[r2SCAN+rVV10] rhombohedral RhTe6Cl3 in R-3c: computed minimum vertical gap between the valence and conduction bands = 1.39 eV, computed E_gap with SO coupling = 0.97 eV
[r²SCAN] orthorhombic LaZn2Sn2 in Cmcm: CIE L* = 83, CIELAB a* = -3, CIELAB b* = 2, metric chroma C*ab = 3